DFT results

the reaction SiH2I2* → SiHI2* + H* on Si-terminated IrSi(011) (axes b < a < c) precovered with 2.5 CH2CHCH2 per nm² (1.57 nm² cell) was studied in optB88-vdW//rev-vdW-DF2 (remark: the same calculation in rev-vdW-DF2 missed its lab check on clean surfaces' barriers), where its transition-state energy relative to the gas-phase reactant equals -0.30 eV.

Within optB88-vdW//rev-vdW-DF2, (CH₃)₂NNH₂* → CH₃N(CH₂)NH₂* + H* on Mo(110) precovered with 10.7 F/nm² (1.12 nm² cell) (remark: the same calculation in rev-vdW-DF2 missed its lab check on clean surfaces' barriers; the layer has a lower arrangement that the search missed; the barrier may be too high, as the path starts above the reactants' lowest state; the layer rearranges into a higher form than its reference, and a lower one may exist; any barrier to entering the layer is left out) is found to have a transition-state energy relative to the gas-phase reactant of -1.23 eV.

the reaction CH3CH(CH3)OH* → CH3C(CH3)OH* + H* on Ru(0001) precovered with 1.3 hfac per nm² (1.59 nm² cell, hfac: hexafluoroacetylacetonate) was studied in optB88-vdW//rev-vdW-DF2 (remark: the same calculation in rev-vdW-DF2 missed its lab check on clean surfaces' barriers; any barrier to entering the layer is left out), where its transition-state energy relative to the gas-phase reactant equals -0.51 eV.

Within rev-vdW-DF2, HCHO* → HCO* + H* on Rh(111) precovered with 1.3 hfac nm⁻² (1.57 nm² cell, hfac: hexafluoroacetylacetonate) (remark: this method missed its lab check on clean surfaces' barriers; any barrier to entering the layer is left out) is found to have a transition-state energy relative to the gas-phase reactant of -1.07 eV.

the reaction Ti(N(CH3)2)3(Cp)* → Ti(N(CH3)2)3* + (Cp)* on Si-terminated C54-TiSi2(111) precovered with 8.8 Cl per nm² (1.82 nm² cell) was studied in optB88-vdW//rev-vdW-DF2 (remark: the same calculation in rev-vdW-DF2 missed its lab check on clean surfaces' barriers; the surface itself rearranges; counts from the reactant's rearranged layer; may include a further rebuilding of the surface; a lower path may have been missed), where its transition-state energy relative to the gas-phase reactant equals 0.58 eV.

Within rev-vdW-DF2, the reaction Ni(dmap)2* → Ni(dmap)* + dmap* on Ni/Si-terminated NiSi(111) precovered with 3.9 CH3 per nm² (1.54 nm² cell, dmap: 1-dimethylamino-2-propoxide) (remark: this method missed its lab check on clean surfaces' barriers; the barrier may be far too high, as the path may not begin at the reactant's lowest pose; the saddle has no imaginary mode on a rigid slab; the layer rearranges into a higher form than its reference, and a lower one may exist; DFT didn't follow the whole path) is found to have a transition-state energy relative to the gas-phase reactant of -0.49 eV.

the reaction Si2H6* → 2 SiH3* on Ir(111) precovered with 3.1 acac per nm² (1.61 nm² cell, acac: acetylacetonate) was studied in r2SCAN+rVV10//rev-vdW-DF2 (remark: the same calculation in rev-vdW-DF2 missed its lab check on clean surfaces' barriers; the layer has a lower arrangement that the search missed; the layer rearranges into a higher form than its reference, and a lower one may exist; the search may have missed a lower arrangement of the layer; the path may rise further; any barrier to entering the layer is left out; only an estimate, as no saddle converged), where its transition-state energy relative to the gas-phase reactant equals 0.10 eV.

Within r2SCAN+rVV10//rev-vdW-DF2, the reaction Si2H6* → SiH3SiH2* + H* on Si-terminated PtSi(011) (axes b < a < c) precovered with 4.4 PF3 per nm² (1.58 nm² cell) (remark: the same calculation in rev-vdW-DF2 missed its lab check on clean surfaces' barriers; the layer has a lower arrangement that the search missed; the barrier may be too high, as the path starts above the reactants' lowest state; counts from the reactant's rearranged layer; the top may be too high, as its layer is in a higher form than the reactant's; the search may have missed a lower arrangement of the layer) is found to have a transition-state energy relative to the gas-phase reactant of 0.96 eV and a TS energy shift, covered minus clean surface, gas-referenced of 1.14 eV.

the reaction Si2H6* → SiH3SiH2* + H* on Si-terminated MnP-type RhSi(011) (axes b < a < c) precovered with 4.4 CH2CHCH2 per nm² (1.58 nm² cell) was studied in optB88-vdW//rev-vdW-DF2 (remark: the same calculation in rev-vdW-DF2 missed its lab check on clean surfaces' barriers; the barrier may be too high, as the path starts above the reactants' lowest state; the layer rearranges into a higher form than its reference, and a lower one may exist; the saddle is mainly another motion than the bond's breaking), where its transition-state energy relative to the gas-phase reactant equals 0.62 eV.

Within rev-vdW-DF2, Al(N(CH₃)₂)3* → Al(N(CH₃)₂)2* + N(CH₃)₂* on the mixed Al/Sc-terminated (111) surface of Al₃Sc with 6.9 Cl/nm² preadsorbed (2.03 nm² cell) (remark: this method missed its lab check on clean surfaces' barriers) is found to have a transition-state energy relative to the gas-phase reactant of -0.63 eV and a TS energy shift, covered minus clean surface, gas-referenced of 0.91 eV.

Within RPBE//rev-vdW-DF2, the elementary step SiH₃N(CH₃)₂* → SiH₂N(CH₃)₂* + H* on CoSi(100) (Co/Si termination) precovered with 1.9 cyclopentadienyl (Cp) per nm² (1.56 nm² cell) is found to have a transition-state energy relative to the gas-phase reactant of -0.37 eV.

the dissociation of adsorbed Co(CO)₄ into adsorbed Co(CO)₃ and CO on Si-terminated CoSi₂(111) with 5.4 preadsorbed I atoms per nm² (1.12 nm² cell) was studied in RPBE//rev-vdW-DF2 (remark: the barrier may be too high, as the path starts above the reactants' lowest state), where its transition-state energy relative to the gas-phase reactant equals 1.51 eV.